At the r²SCAN level, intermetallic Ni2TiAl (No. 225) shows a mean atoms-in-molecules (AIM) basin volume for Ni of 16.7 Å³, a mean atoms-in-molecules (AIM) basin volume for Ti of 9.4 Å³ and a mean atoms-in-molecules (AIM) basin volume for Al of 7.2 Å³.
According to r²SCAN, holmium silver sulfide (HoAgS2) (No. 92) has a mean atoms-in-molecules (AIM) basin volume for Ag of 20.8 Å³, a mean atoms-in-molecules (AIM) basin volume for Ho of 15.2 Å³ and a mean atoms-in-molecules (AIM) basin volume for S of 26.7 Å³.
According to r2SCAN+U, Mn2O9P2 (No. 62) has a mean atoms-in-molecules (AIM) basin volume for Mn of 6.8 Å³, a mean atoms-in-molecules (AIM) basin volume for P of 2.8 Å³ and a mean atoms-in-molecules (AIM) basin volume for O of 14.9 Å³.
At the r2SCAN+rVV10 level, potassium chromium hafnium selenide (K2CrHf2Se6) (No. 12) shows a mean atoms-in-molecules (AIM) basin volume for K of 21.7 Å³, a mean atoms-in-molecules (AIM) basin volume for Cr of 12.3 Å³, a mean atoms-in-molecules (AIM) basin volume for Hf of 13.2 Å³ and a mean atoms-in-molecules (AIM) basin volume for Se of 34.5 Å³.